Calculated properties

Formula & Space group & Case & Method & Remark & Result \\
\hline
HfCu & P4/nmm, No. 129 & using the HfPd cell parameters & DFT-PBEsol & - & lowest Γ-point phonon frequency excluding acoustic modes (imaginary reported as negative) 107.1 cm-1 \\
Ba4SeTe3 & Pmmm, No. 47 & under 6 GPa & r2SCAN+D4 & - & lowest Γ-point phonon frequency excluding acoustic modes (imaginary reported as negative) 37.65 cm-1; mean electronic dielectric constant ε_∞ 5.771; direction-averaged n(0) 2.402 \\
Ge2STe3 & Cm, No. 8 & -0.8% biaxial strain parallel to (001) & rVV10 & - & lowest Γ-point phonon frequency excluding acoustic modes (imaginary reported as negative) 45.04 cm-1 \\
MgYIr2Ga2 & P-3m1, No. 164 & - & DFT-PBEsol & - & lowest Γ-point phonon frequency excluding acoustic modes (imaginary reported as negative) 66.29 cm-1 \\
CaOsRuO6 & P312, No. 149 & - & DFT-r2SCAN & doubtful & lowest Γ-point phonon frequency excluding acoustic modes (imaginary reported as negative) 153.8 cm-1 \\
Ti3Ag & Pm-3n, No. 223 & -1% biaxial strain parallel to (001) & DFT-r2SCAN & - & lowest Γ-point phonon frequency excluding acoustic modes (imaginary reported as negative) 123.6 cm-1 \\
BaBi2O4 & C2/m, No. 12 & under 4.5 GPa & rVV10 & - & lowest Γ-point phonon frequency excluding acoustic modes (imaginary reported as negative) 43.96 cm-1 \\
Ta3AlC2 & P6_3/mmc, No. 194 & under 16 GPa & DFT-r2SCAN & - & lowest Γ-point phonon frequency excluding acoustic modes (imaginary reported as negative) 55.97 cm-1 \\
SnGe & Pmm2 & - & DFT-PBEsol & metallic, and in good metals electrons carry most of the heat; the lattice part leaves out scattering by electrons, so may be too high & lowest Γ-point phonon frequency excluding acoustic modes (imaginary reported as negative) 38.88 cm-1; mean κ_lat (T = 300 K) 14.15 W/(m·K); κ_l,avg (300 K, no isotope scattering) 14.97 W/(m·K) \\
Cs2SrSnTe4 & I-42m & - & HSE12s & - & lowest Γ-point phonon frequency excluding acoustic modes (imaginary reported as negative) 41.53 cm-1 \\
ScInW2N6 & Pm, No. 6 & -1% biaxial strain parallel to (100) & SevenNet-0 (machine-learned potential) & - & lowest Γ-point phonon frequency excluding acoustic modes (imaginary reported as negative) 44.20 cm-1 \\
ZrTiAg & P4/nmm, No. 129 & - & EAM (force field) & - & lowest Γ-point phonon frequency excluding acoustic modes (imaginary reported as negative) 69.09 cm-1 \\